Calculated properties

RbHg<sub>2</sub>RuBr<sub>8</sub> (P-1) by r2SCAN+rVV10 => mean Bader charge (Rb) 0.88 e, mean Bader charge (Hg) 0.71 e, mean Bader charge (Ru) 0.94 e, mean Bader charge (Br) -0.40 e
Sc3Mg2Ga4 (C2/m) by DFT-r2SCAN => elastic constant (C44) 55.5 GPa, elastic constant (C55) 43.2 GPa, elastic constant (C66) 67.3 GPa, elastic constant (C15) -0.3 GPa, elastic constant (C25) 5.9 GPa, elastic constant (C35) -20.1 GPa
LiSrAsS<sub>3</sub> (P2<sub>1</sub>/c) by DFT-r2SCAN => energy above hull 0.0 meV/atom, cohesive energy 3.82 eV/atom, density 3.11 g/cm³
Gd(OH)Se (P2<sub>1</sub>/m) by r2SCAN shifted to the HSE06 gap => refractive index at long wavelengths 2.20, electronic permittivity 4.82, refractive index at 589 nm 2.28, birefringence at long wavelengths 0.230, birefringence at 589 nm 0.274, Abbe number 19